First-principles data

an optimally tuned hybrid (PBE-based, with a spin-orbit correction) run on Cs2AgBiBr6 in Fm-3m finished: min. direct gap minus Eg (optimally tuned hybrid DFT) = 0.64 eV
an optimally tuned hybrid (PBE-based, with a spin-orbit correction) run on PaO2Cl in P6_3/mmc finished: min. direct gap minus Eg (optimally tuned hybrid DFT) = 0.22 eV
an optimally tuned hybrid (PBE-based, with a spin-orbit correction) run on MgGa2S4 in I-4 finished: min. direct gap minus Eg (optimally tuned hybrid DFT) = 0.00 eV
an optimally tuned hybrid (PBE-based) run on boron oxyfluoride (BOF) in Pca2_1 finished: min. direct gap minus Eg (optimally tuned hybrid DFT) = 0.00 eV, SR exact-exchange weight from optimal tuning = 36.8 %, spread of the Wannier function used for tuning = 2.14 Å²
an optimally tuned hybrid (PBE-based) run on lithium beryllium phosphate (LiBePO4) in Pna2_1 finished: min. direct gap minus Eg (optimally tuned hybrid DFT) = 0.06 eV, SR exact-exchange weight from optimal tuning = 38.0 %, spread of the Wannier function used for tuning = 1.50 Å²
an optimally tuned hybrid (PBE-based, with a spin-orbit correction) run on CuTeSeBr in P2_1/c finished: min. direct gap minus Eg (optimally tuned hybrid DFT) = 0.06 eV
an optimally tuned hybrid (PBE-based, with a spin-orbit correction) run on B2SeS in R3m finished: min. direct gap minus Eg (optimally tuned hybrid DFT) = 1.28 eV
an optimally tuned hybrid (PBE-based, with a spin-orbit correction) run on Pt3S2Cl2 in Immm finished: min. direct gap minus Eg (optimally tuned hybrid DFT) = 0.42 eV
an optimally tuned hybrid (PBE-based, with a spin-orbit correction) run on cesium pertechnetate (CsTcO4) in Pnma finished: min. direct gap minus Eg (optimally tuned hybrid DFT) = 0.04 eV
an optimally tuned hybrid (PBE-based) run on beryllium aluminum silicate (Be3Al2Si6O18) in P6/mcc finished: min. direct gap minus Eg (optimally tuned hybrid DFT) = 0.09 eV, SR exact-exchange weight from optimal tuning = 37.0 %, spread of the Wannier function used for tuning = 0.93 Å²
an optimally tuned hybrid (PBE-based, with a spin-orbit correction) run on rock-salt BaSe in Fm-3m finished: min. direct gap minus Eg (optimally tuned hybrid DFT) = 0.22 eV
an optimally tuned hybrid (PBE-based, with a spin-orbit correction) run on LiBiSe2 in P-3m1 finished: min. direct gap minus Eg (optimally tuned hybrid DFT) = 0.02 eV
an optimally tuned hybrid (PBE-based, with a spin-orbit correction) run on SnGaRbTe4 in I222 finished: min. direct gap minus Eg (optimally tuned hybrid DFT) = 0.28 eV
an optimally tuned hybrid (PBE-based, with a spin-orbit correction) run on Sr2SiS4 in Ama2 finished: min. direct gap minus Eg (optimally tuned hybrid DFT) = 0.00 eV
an optimally tuned hybrid (PBE-based) run on H30Si14C6O25 in P1 finished: min. direct gap minus Eg (optimally tuned hybrid DFT) = 0.02 eV, SR exact-exchange weight from optimal tuning = 38.7 %, spread of the Wannier function used for tuning = 1.38 Å²
an optimally tuned hybrid (PBE-based, with a spin-orbit correction) run on SnHf2Ba3O9 in P-3m1 finished: min. direct gap minus Eg (optimally tuned hybrid DFT) = 0.24 eV
an optimally tuned hybrid (PBE-based, with a spin-orbit correction) run on Cs3OCl in R-3 finished: min. direct gap minus Eg (optimally tuned hybrid DFT) = 0.05 eV
an optimally tuned hybrid (PBE-based, with a spin-orbit correction) run on YTlBr4 in P2/c finished: min. direct gap minus Eg (optimally tuned hybrid DFT) = 0.08 eV
an optimally tuned hybrid (PBE-based) run on Ca2BeSi2O7 in P-421m finished: min. direct gap minus Eg (optimally tuned hybrid DFT) = 0.28 eV, SR exact-exchange weight from optimal tuning = 35.6 %, spread of the Wannier function used for tuning = 0.93 Å²
an optimally tuned hybrid (PBE-based, with a spin-orbit correction) run on Cs2TeSe4 in Cmcm finished: min. direct gap minus Eg (optimally tuned hybrid DFT) = 0.06 eV
an optimally tuned hybrid (PBE-based) run on calciborite (calcium metaborate) in Pccn finished: min. direct gap minus Eg (optimally tuned hybrid DFT) = 0.00 eV, SR exact-exchange weight from optimal tuning = 35.9 %, spread of the Wannier function used for tuning = 0.85 Å²
an optimally tuned hybrid (PBE-based, with a spin-orbit correction) run on MoNbCsO6 in Ima2 finished: min. direct gap minus Eg (optimally tuned hybrid DFT) = 0.04 eV
an optimally tuned hybrid (PBE-based, with a spin-orbit correction) run on Zn2SiS4 in Pmn2_1 finished: min. direct gap minus Eg (optimally tuned hybrid DFT) = 0.03 eV
an optimally tuned hybrid (PBE-based, with a spin-orbit correction) run on Zn3MgTe4 in I-42m finished: min. direct gap minus Eg (optimally tuned hybrid DFT) = 0.00 eV
an optimally tuned hybrid (PBE-based, with a spin-orbit correction) run on yttrium scandate (YScO3) in Pnma finished: min. direct gap minus Eg (optimally tuned hybrid DFT) = 0.00 eV
an optimally tuned hybrid (PBE-based, with a spin-orbit correction) run on RhSr2H5 in P4/nmm finished: min. direct gap minus Eg (optimally tuned hybrid DFT) = 0.00 eV
an optimally tuned hybrid (PBE-based, with a spin-orbit correction) run on CdS2O7 in P21/c finished: min. direct gap minus Eg (optimally tuned hybrid DFT) = 0.02 eV
an optimally tuned hybrid (PBE-based, with a spin-orbit correction) run on Al2SbAsO6 in R3 finished: min. direct gap minus Eg (optimally tuned hybrid DFT) = 0.67 eV
an optimally tuned hybrid (PBE-based, with a spin-orbit correction) run on RbScS2O8 in P-3 finished: min. direct gap minus Eg (optimally tuned hybrid DFT) = 0.07 eV
an optimally tuned hybrid (PBE-based, with a spin-orbit correction) run on ReLaCs2O6 in Fm-3m finished: min. direct gap minus Eg (optimally tuned hybrid DFT) = 0.03 eV
an optimally tuned hybrid (PBE-based, with a spin-orbit correction) run on alpha-RbAlF4 in P4/mbm finished: min. direct gap minus Eg (optimally tuned hybrid DFT) = 0.13 eV
an optimally tuned hybrid (PBE-based) run on calcite calcium carbonate in R-3c finished: min. direct gap minus Eg (optimally tuned hybrid DFT) = 0.26 eV, SR exact-exchange weight from optimal tuning = 36.4 %, spread of the Wannier function used for tuning = 1.61 Å²